Ba2ZrGeO6 (Fm-3m), neutral interstitial copper atom, relative to the pure elements, supercell of 40 atoms; HSE06 (remark: doubtful: it includes the strain energy of another functional's geometry); defect formation enthalpy ΔHf 7.29 eV
Mo3VS6Se2 (Imm2); HSE06+D3(BJ) (remark: doubtful); mean density of states in a window of roughly ±0.4 eV centred on EF 0.190 states/eV per atom
In4Al2P3As3 (P3m1); LDA; calculated maximum gap around the Fermi energy 0.451 eV; calculated occupied-unoccupied gap 0.451 eV
TaCo6Ge6 (P6/mmm), (10-11) slab, film 7.5 angstroms in thickness; HSE06; mean density of states in a window of roughly ±0.2 eV centred on EF 0.379 states/eV per atom